DFT results

1. Cu6Pt (C2/m), (100) surface plane, 8.6 Å thick film: PBE calculated E_gap 0.00 eV